Calculated properties

* Al6CaIr (P4/mmm): r²SCAN product of resistivity and electron mean free path along the least favourable axis 21.5 ×10⁻¹⁶ Ω m²
* Ga3Ge (P63/mmc): r²SCAN product of resistivity and electron mean free path along the least favourable axis 6.24 ×10⁻¹⁶ Ω m²
* Al7AuLa2 (P4mm): r²SCAN product of resistivity and electron mean free path along the least favourable axis 50.0 ×10⁻¹⁶ Ω m²
* Sc3RhPt3 (R-3): r²SCAN product of resistivity and electron mean free path along the least favourable axis 25.0 ×10⁻¹⁶ Ω m²
* Al2La2Y (Immm): r²SCAN product of resistivity and electron mean free path along the least favourable axis 28.6 ×10⁻¹⁶ Ω m²
* TiTaB4 (I-4m2): r²SCAN product of resistivity and electron mean free path along the least favourable axis 11.9 ×10⁻¹⁶ Ω m²
* Ru6Ta5Zr (P2/m): r²SCAN product of resistivity and electron mean free path along the least favourable axis 17.8 ×10⁻¹⁶ Ω m²
* TiPdGe (Pnma): r²SCAN product of resistivity and electron mean free path along the least favourable axis 198 ×10⁻¹⁶ Ω m²
* Co2PtSn4 (R-3m): r²SCAN product of resistivity and electron mean free path along the least favourable axis 48.9 ×10⁻¹⁶ Ω m²
* Ca2In2Mg (P4/mbm): r²SCAN product of resistivity and electron mean free path along the least favourable axis 18.1 ×10⁻¹⁶ Ω m²
* AlCa4Ga2 (R-3m): r²SCAN product of resistivity and electron mean free path along the least favourable axis 36.8 ×10⁻¹⁶ Ω m²
* NbSn3 (Imm2): r²SCAN product of resistivity and electron mean free path along the least favourable axis 36.9 ×10⁻¹⁶ Ω m²
* AlNd2Ni2 (Immm): r²SCAN product of resistivity and electron mean free path along the least favourable axis 16.7 ×10⁻¹⁶ Ω m²
* CoGa2Pd (P4/mmm): r²SCAN product of resistivity and electron mean free path along the least favourable axis 14.1 ×10⁻¹⁶ Ω m², current spin polarisation P 48 %
* Al2Cu3Zn2 (R-3m): r²SCAN product of resistivity and electron mean free path along the least favourable axis 9.57 ×10⁻¹⁶ Ω m²
* Ca4IrSb (C2/c): r²SCAN product of resistivity and electron mean free path along the least favourable axis 80.2 ×10⁻¹⁶ Ω m², current spin polarisation P 23 %
* BCHf4S2 (P2/m): r²SCAN product of resistivity and electron mean free path along the least favourable axis 50.1 ×10⁻¹⁶ Ω m²
* Fe3O24P6Sb (R3): r²SCAN+U product of resistivity and electron mean free path along the least favourable axis 339 ×10⁻¹⁶ Ω m², current spin polarisation P -100 %
* Ca2LaNi6Zn9 (P6/mmm): r²SCAN product of resistivity and electron mean free path along the least favourable axis 19.3 ×10⁻¹⁶ Ω m²
* CuLa2Zn3 (Fmmm): r²SCAN product of resistivity and electron mean free path along the least favourable axis 15.6 ×10⁻¹⁶ Ω m²
* WNiRh2 (Pmmn): r²SCAN product of resistivity and electron mean free path along the least favourable axis 19.5 ×10⁻¹⁶ Ω m²
* Sb2Se (P21/m): r²SCAN+rVV10 product of resistivity and electron mean free path along the least favourable axis 500 ×10⁻¹⁶ Ω m²
* Ir5Ti3 (Cmmm): r²SCAN product of resistivity and electron mean free path along the least favourable axis 17.0 ×10⁻¹⁶ Ω m²
* Co6W7 (R-3m): r²SCAN product of resistivity and electron mean free path along the least favourable axis 25.9 ×10⁻¹⁶ Ω m²